We ran r2SCAN+rVV10 on the (011) surface plane of KCeSiS$_4$ (#11) (terminated by KS over S, from the bulk band edges) and found that its ionization potential is 4.07 eV.
When the (001) surface plane of orthorhombic zinc monoarsenide (terminated by Zn over As, from the bulk band edges) is calculated with DFT (r2SCAN), the ionization potential is 4.67 eV.
We ran DFT (r2SCAN) on the (110) surface plane of Nb$_2$RuPtSn$_2$ (#122) (terminated by Nb$_2$RuPtSn$_2$ over Nb$_2$RuPtSn$_2$, from the bulk band edges) and found that its ionization potential is 4.69 eV.
When the (010) surface plane of SnP$_4$O$_{11}$ (#64) (terminated by Sn over 2 O, from the bulk band edges) is calculated with hybrid DFT (HSE06), the ionization potential is 7.56 eV.
We ran hybrid DFT (HSE06) on the (110) surface plane of Ba$_4$HfAs$_4$ (#137) (terminated by 2 Ba over 2 As, from the bulk band edges) and found that its ionization potential is 3.29 eV.
When the (010) surface plane of Ba$_5$Cd$_2$Sb$_4$O$_2$ (#12) (terminated by Ba$_5$Cd$_2$Sb$_4$O$_2$ over Ba$_5$Cd$_2$Sb$_4$O$_2$, from the bulk band edges) is calculated with hybrid DFT (HSE06), the ionization potential is 3.25 eV.
We ran hybrid DFT (HSE06) on the (001) surface plane of γ-manganese dioxide (#12) (terminated by O over O and Mn, from the bulk band edges) and found that its ionization potential is 8.88 eV.
When the (110) surface plane of podlesnoite (BaCa$_2$(CO$_3$)$_2$F$_2$) (terminated by O over C, from the bulk band edges) is calculated with DFT (r2SCAN), the ionization potential is 6.06 eV.
When the (0001) surface plane of lonsdaleite silicon (terminated by Si over Si, from the bulk band edges) is calculated with DFT (r2SCAN), the ionization potential is 4.72 eV. Experiment gives Si (Fd-3m) an ionisation energy of 5.17 eV.
We ran hybrid DFT (HSE06) on the (10-14) surface plane of cadmium sulfide (CdS) (#160) (terminated by Cd over S, from the bulk band edges) and found that its ionization potential is 6.93 eV. Experiment gives CdS (P63mc) an ionisation energy of 7.21 eV.
When the (100) surface plane of Mg$_3$Fe$_2$O$_7$ (#36) (terminated by MgO over O, from the bulk band edges) is calculated with r2SCAN+U, the ionization potential is 5.17 eV.
We ran hybrid DFT (HSE06) on the (0001) surface plane of Sr$_5$Bi$_2$Te$_2$S$_6$ (#164) (terminated by Te over Bi, from the bulk band edges) and found that its ionization potential is 5.57 eV.
We ran hybrid DFT (HSE06) on the (001) surface plane of BaGe$_2$P$_2$ (#105) (terminated by half a layer of Ba over 2 Ge, from the bulk band edges) and found that its ionization potential is 4.13 eV.
We ran DFT (r2SCAN) on the (001) surface plane of lanthanum calcium borate (CaLa$_2$B$_{10}$O$_{19}$) (#5) (terminated by half a layer of O over O and LaBO$_2$, from the bulk band edges) and found that its ionization potential is 6.94 eV.
When the (103) surface plane of AuInSe$_2$ (#121) (terminated by Se over In, from the bulk band edges) is calculated with hybrid DFT (HSE06), the ionization potential is 6.33 eV.
We ran hybrid DFT (HSE06) on the (1-10) surface plane of CuC$_2$NH$_2$Br (#2) (terminated by H over H, from the bulk band edges) and found that its ionization potential is 5.46 eV.
We ran hybrid DFT (HSE06) on the (111) surface plane of NiSi$_{64}$ (#215) (terminated by 16 Si over 16 Si, 16 Si, 16 Si and Ni, from the bulk band edges) and found that its ionization potential is 5.46 eV.
We ran hybrid DFT (HSE06) on the (110) surface plane of double perovskite BYNO (terminated by 2 O over Ba$_2$YNbO$_2$, from the bulk band edges) and found that its ionization potential is 6.57 eV.
We ran hybrid DFT (HSE06) on the (10-1) surface of CaBiCuSe3 (P21/m) (ending in Ca over Se, from the bulk band edges) and found that its ionization potential is 4.04 eV.
We ran DFT (r2SCAN) on the (001) surface of Ba7Ir6O19 (C2/m) (ending in Ba over O, from the bulk band edges) and found that its ionization potential is 2.67 eV.
When the (100) surface of Cs3AlP2 (P21/c) (ending in Cs over Cs and P, from the bulk band edges) is calculated with r2SCAN+rVV10, the ionization potential is 2.11 eV.
We ran DFT (r2SCAN) on the (100) surface plane of SrMgB$_2$O$_5$ (#14) (terminated by O over O and SrB, from the bulk band edges) and found that its ionization potential is 6.37 eV.
When the (001) surface of BaSrHf2O6 (I-42m) (ending in Hf2O4 over BaSrO2, from the bulk band edges) is calculated with hybrid DFT (HSE06), the ionization potential is 6.36 eV.
We ran hybrid DFT (HSE06) on the (110) surface plane of Rb$_2$HgO$_2$ (#139) (terminated by Rb$_2$HgO$_2$ over Rb$_2$HgO$_2$, from the bulk band edges) and found that its ionization potential is 4.85 eV.